compound & system & functional & remark & result \\
\hline
α-cristobalite SiO2(101) with 4.9 single silanols per nm² & reaction O-Ta(NMe2)4* + H → O-Ta(NMe2)3* + HNMe2 (ligand's removal by a hydrogen atom; following O-H* + Ta(NMe2)5 → O-Ta(NMe2)4* + HNMe2; the grafted Ta is bonded to one O of the surface), 1.63 nm² cell & HSE06-D3(BJ)//r2SCAN+rVV10 & not checked against measurements & reaction energy for the lowest-energy site found, between separated reactants and separated products -1.12 eV \\
InGaZnO$_4$ with an amorphous structure & O atom (neighbours Zn at 1.99 Å (which has 4 O), In at 2.01 Å (5 O), In at 2.18 Å (6 O); 3.32 Å from the defect) at an O vacancy (charge 0; the missing O was bonded to 1 In and 3 Zn; nearest metals Zn at 1.6 Å, In at 1.7 Å, Zn at 1.8 Å, Zn at 2.8 Å and Zn at 3.3 Å), 1 eV broadening, energy scale calibrated to ZnO's measured peak & r2SCAN with half a core hole & not checked against measurements; a learned potential made the glass; includes a lasting rearrangement of the glass & maximum cross-section σ$_{max}$ of the 1st of 4 O K-edge absorption peaks 1.11 Mb; O K-edge XAS peak cross-section (peak 2 of 4) 0.75 Mb; O K-edge XANES peak cross-section (peak 3 of 4) 0.73 Mb; photoabsorption cross-section σ at O K-edge peak 4 of 4 0.68 Mb \\